First-principles data

Crystal	System	Method	Remark	Result
the gas-phase ion-pair formation e⁻ + Al(MeCp)Me2 → AlMe2⁺ + MeCp⁻ + e⁻	-	PBE0-D3(BJ)//ωB97X-D3(BJ)	not checked against measurements	minimum energy thermochemically required for the reaction at 0 K 7.90 eV
Ru-decorated Σ11 (113)[1-10] STGB of FCC Ir	1.17 solute atoms/nm²	GGA-PBEsol	the same calculation in r2SCAN missed its lab check; the solute's site lies off the boundary plane	minimum segregation energy over all sites, relative to the most stable bulk Ir site (negative if bound) -0.01 eV